First-principles data

Task: estimate the r2SCAN+rVV10 result for KZrS2 (R-3m).
Answer: mean atomic volume 22.2 Å3/atom

Task: estimate the r2SCAN result for AlAgGeTe₄ (I-4, No. 82).
Answer: total magnetic moment per atom 0.00 Bohr magnetons per atom

Q: What does HSE06 give for Ti₂Fe₄O₉ (Cc, No. 9)?
A: The calculated band-gap energy is 1.10 eV.

Q: What does r2SCAN give for AlFeTh (C2/m, No. 12)?
A: The formation energy is -0.20 eV per atom.

Task: estimate the spin-polarised G0W0 from HSE06 result for CrVSe2Cl2 (Pmm2) (start: HSE06).
Answer: HSE06+G0W0 offset of the lowest empty d level above the conduction band minimum 0.00 eV

Q: What does r2SCAN give for τ-Al₂Co₂₁B₆?
A: The density is 8.04 g/cm³, the energy above the lowest-energy combination of other phases is 32 meV per atom, the cohesive energy is 5.11 eV per atom and the total DOS at the Fermi energy is 0.84 per eV per atom.

Task: estimate the r2SCAN result for Mg₃CaO₄ (Cmmm, No. 65).
Answer: shear modulus of elasticity 108 GPa and Young's modulus 262 GPa

Task: estimate the r2SCAN result for Ga₄Fe₃Sc₂ (Cmc2₁, No. 36).
Answer: largest site-resolved magnetic moment 2.54 Bohr magnetons, saturation magnetization 0.00 T, magnitude of the spin polarization at the Fermi level 0.00 % and energy gain of the FM state over the most stable alternative spin configuration -84 meV per magnetic atom

Q: What does r2SCAN give for GaInMgO₄ (Imma, No. 74)?
A: The shear modulus of elasticity is 85 GPa and the Young's modulus is 220 GPa.

Task: estimate the HSE06 result for Au₂BaSiSe₄ (I222, No. 23).
Answer: calculated band-gap energy 1.55 eV

Q: What does r2SCAN+rVV10 give for Sr2DyRuO6 (P21/c)?
A: The mean atomic volume is 13.6 Å3/atom.

Task: estimate the diffusion Monte Carlo on cohesion (with LDA's fixed nodes) result for CaBa₂B₆O₁₂ (R-3, No. 148).
Answer: DMC cohesive energy 6.52 eV per atom

When MgTe (P63mc) is measured, the density is 3.85 g/cm³ (wurtzite). When MgTe (phase not stated) is measured, the cohesive energy is 571 kJ/mol (heats of formation).
Q: What does r2SCAN+rVV10 give for wurtzite MgTe (P6₃mc, No. 186)?
A: The density is 3.77 g/cm³, the energy above the lowest-energy combination of other phases is -493 meV per atom and the cohesive energy is 3.19 eV per atom.

Task: estimate the r2SCAN result for Ba₂O₅S (Ibam, No. 72).
Answer: density 4.00 g/cm³ and cohesive energy 5.03 eV per atom

Q: What does PBEsol give for Cr₄TiZr (P-3m1, No. 164)?
A: The density is 6.96 g/cm³ and the total DOS at the Fermi energy is 0.66 per eV per atom.

Task: estimate the r2SCAN result for AlSiP₃ (Pnma, No. 62).
Answer: incompressibility 92 GPa